First-principles data

We ran PBE0-D3(BJ)/SMD//B3LYP-D4 on H3O⁺-mediated Sn–O bond hydrolysis in Sn(OH)–OSnOH (SnO cluster model) in aqueous solution (3 further explicit waters, etchant at 1 mol/L, hydrolysis) (remark: this method missed its lab check; rough, as its top isn't a saddle; the metal has fewer neighbors than in many solids, so may react far more easily than its film; the metal may hold too few waters; ωB97M-V's barriers on metals are below measured ones; forms with a further bridge, which can be much lower, were left out) and found that its Gibbs energy barrier at 25 °C (largest rise from the reactants or any minimum reached first) is 39.1 kJ/mol and its log10 of the Eyring rate per bond in s⁻¹ (25 °C, 1 mol/L of etchant) is 5.9.
When the aqueous reaction in which a water molecule, assisted by H3PO4, cleaves the Ge-H bond of GeH3-H (3 further explicit waters, etchant at 1 mol/L, direct path with no adduct) is calculated with r2SCAN-D4/SMD//B3LYP-D4 (remark: this method missed its lab check; ωB97M-V's barriers for Ge and SiGe are far above those from measured etch rates), the Gibbs energy barrier at 25 °C (largest rise from the reactants or any minimum reached first) is 149.4 kJ/mol and the log10 of the Eyring rate per bond in s⁻¹ (25 °C, 1 mol/L of etchant) is -13.4.
When Si-O scission by HF2⁻(aq) in Si(OH)3-OTi(OH)3 (Ti silicate cluster) (3 further explicit waters, etchant at 1 mol/L, associative path) is calculated with PBE0-D3(BJ)/SMD//B3LYP-D4 (remark: this method missed its lab check; the metal has fewer neighbors than in many solids, so may react far more easily than its film; the metal may hold too few waters; forms with a further bridge, which can be much lower, were left out), the Gibbs energy barrier at 25 °C (largest rise from the reactants or any minimum reached first) is 43.2 kJ/mol and the log10 of the Eyring rate per bond in s⁻¹ (25 °C, 1 mol/L of etchant) is 5.2.
When H3O⁺-assisted Si–C bond cleavage by HF in the low-k organosilicate cluster model Si(OSiH3)2(OH)-CH3 in aqueous solution (3 further explicit waters, etchant at 1 mol/L, its parts already together, associative path) is calculated with ωB97M-V/SMD//B3LYP-D4 (remark: this method missed its lab check), the Gibbs energy barrier at 25 °C (largest rise from the reactants or any minimum reached first) is 164.6 kJ/mol and the log10 of the Eyring rate per bond in s⁻¹ (25 °C, 1 mol/L of preassociated etchant) is -16.0.